A P substitutional on Te in Li8N2Te (space group I41md, No. 109) (1 in every 4 substituted) was studied in GGA-PBEsol (remark: doubtful: the moment doesn't fit the electron count, so bands are partly filled on this k-mesh), where its total magnetic moment per cell equals 0.666 μB and its maximum spin magnetic moment on a single atom equals 0.081 μB.